First-principles data

DFT-PBEsol predicts that monoclinic B2NAs (Pm, monoclinic) has a DOS within ~0.4 eV of E_F of 0.139 states/eV per atom.

DFT-PBEsol gives rhombohedral Mo6SnS8 (R-3, rhombohedral) (remark: doubtful) a DOS within ~0.4 eV of E_F of 0.471 states/eV per atom.

DFT-PBEsol gives Mn substituting for Mo in WMoPt2 (Pmm2) (1 in 8) a DOS within ~0.4 eV of E_F of 0.662 states/eV per atom, a near-E_F spin polarization of 4.10 %, a net magnetic moment of the simulation cell (spin only) of 3.095 Bohr magnetons and a largest on-site spin moment of 2.962 Bohr magnetons.

DFT-PBE gives C-site O (site 1 of 3) in trigonal TiW3Al2C2 (P-3m1, trigonal) (with 8.33% oxygen) a DOS within ~0.4 eV of E_F of 0.494 states/eV per atom.

optB88-vdW predicts that a neutral Al-on-Pt antisite defect in B20 PtAl (P2_13, cubic) (periodic cell with 32 atoms) has a DOS within ~0.4 eV of E_F of 0.173 states/eV per atom.

TPSS gives monoclinic TiSnSe2Te2 (Pm, monoclinic) a DOS within ~0.4 eV of E_F of 0.428 states/eV per atom.

DFT (r2SCAN) gives Ag-site In in orthorhombic AgCu5Sn2 (Pmm2, orthorhombic) (on 1 of 4 sublattice sites) a DOS within ~0.4 eV of E_F of 0.231 states/eV per atom.

DFT-PBEsol predicts that orthorhombic CoNi4Al3Si2 (Amm2, orthorhombic) has a DOS within ~0.4 eV of E_F of 0.418 states/eV per atom, a near-E_F spin polarization of -4.05 %, a largest on-site spin moment of 0.289 Bohr magnetons and an energy of mixing ΔE_mix (reference states: CoNi4Al5 and CoNi4Si5, both in space group Cmmm) of -48.45 meV/atom.

r²SCAN+SOC gives V substituting for Nb in TaNbC2 (P-6m2) (1 in 8) a DOS within ~0.4 eV of E_F of 0.384 states/eV per atom.

DFT (r2SCAN) predicts that neutral B in an interstitial position in pyrite-type SiP2 (Pa-3, cubic) (periodic cell with 24 atoms) has a DOS within ~0.4 eV of E_F of 0.089 states/eV per atom.

DFT (r2SCAN) predicts that beta-AgLi (Pm-3m, cubic) has a DOS within ~0.4 eV of E_F of 0.258 states/eV per atom.

DFT-PBEsol gives a neutral missing Hf atom in tetragonal TiHfCN (P4/mmm, tetragonal) (32-atom supercell, -1% in-plane biaxial strain, (001)-oriented in the ordered crystal's frame) a DOS within ~0.4 eV of E_F of 0.212 states/eV per atom.